First-principles data

wurtzite gallium mononitride [P63mc], defect pair of Ge on the Ga site and a N interstitial, charge 0 | r2SCAN | Bader charge of one N atom 0.8 Å from the defect center -1.14 e | Bader charge of one N atom 1.4 Å from the defect center -1.11 e | mean Bader charge per atom for 2 Ga atoms lying 2.5 Å from the defect center 1.62 e | mean Bader charge per atom for 2 N atoms lying 2.5 Å from the defect center -1.60 e | Bader charge of one Ga atom 2.7 Å from the defect center 1.65 e | Bader charge of one N atom 2.8 Å from the defect center -1.61 e
gas-phase dissociative electron attachment e⁻ + NtBu → (CH3)2CN + CH3⁻, parent molecule: tert-butylnitrene | B2GP-PLYP-D3(BJ)//ωB97X-D3(BJ) (remark: not checked against measurements) | thermochemical threshold at 0 K 0.74 eV
a shorted capacitor of wurtzite Al0.67Sc0.33N (0001) between Hf(0001) electrodes, 8 cation planes thick, ordered alloy with zigzag chains of the rarer cation, hcp Hf strained to fit the film, single domain, planes counted from the interface that the polarization points away from | r2SCAN+rVV10 (remark: not checked against measurements; an interface reacted) | layer-averaged cation Bader charge (cation layer 7) 2.01 e | layer-averaged cation Bader charge (cation layer 8) 0.98 e
gaseous BiH2(NHtBu) | PBE0-D3(BJ) | electric dipole moment 1.05 D | energy of the highest occupied molecular orbital -6.43 eV | computed ε_LUMO − ε_HOMO 5.75 eV | zero point energy 395.1 kJ/mol | molar entropy under standard conditions of pressure, 298 K 401 J/(mol K) | harmonic vibrational frequency of the most intense IR band 1769 cm⁻¹